First-principles data

Formula	Space group	Case	Functional	Remark	Result
fluorinated α-Al2O3(1-102) (terminal F 8.2 nm⁻², bridging F 8.2 nm⁻²)	-	recoil ejection of AlF from the surface, AlF kicked collectively along the outward normal, 3 Al–O + 2 Al–F bonds to the surface, Al depth 1.57 Å below the top atom, cell area 1.22 nm², 0 K	PBEsol on r2SCAN geometries	not checked against measurements	unrelaxed removal energy of neutral AlF (all atoms fixed) 10.37 eV
amorphous In-Ga-Zn oxide (In:Ga:Zn = 1:1:4)	-	O atom (neighbours Zn at 1.93 Å (which has 4 O), Zn at 2.04 Å (5 O), Zn at 2.05 Å (5 O), Zn at 2.14 Å (5 O); 2.7 Å from the defect) at interstitial H (charge -1; as H on metal; nearest metals Zn at 1.6 Å, Zn at 1.8 Å, Zn at 2.7 Å, Zn at 3.0 Å and Ga at 3.1 Å)	r2SCAN meta-GGA	not checked against measurements; a learned potential made the glass; usually not the lowest form at this charge; without the cell's charged background, about 0.2 eV higher per unit of positive charge; with the core hole its sign may differ	initial-state contribution to the O 1s binding energy shift from the average over O atoms in the defect-free film -0.86 eV; initial-state O 1s core-level shift (CLS) from the same atom's binding energy in the pristine structure -0.24 eV
bare Mo(110)	-	band of the bend of SiH bonded to four Mo (the higher in wavenumber of 2 such; one mode per cell) at the reacting site after the step SiH3* → SiH2* + H* (earlier: SiH4 dissociates at its bond to H), 1.1 nm² cell	r2SCAN+rVV10	not checked against measurements; the product may have lower forms	surface-normal component of the infrared intensity per cell 2.5 km/mol
4H-SiC	P63mc	B on C's site next to Mg on Si's site, on the hexagonal site of Si and the quasi-cubic site of C, net spin 1 μB at charge 0 and 0 μB at charge -1	r2SCAN meta-GGA	one charge is never the lowest (negative U); from an extrapolated curve; such barriers missed their lab check, and real ones can be far lower	classical hole capture barrier at charge -1 from the configuration coordinate diagram 0.10 eV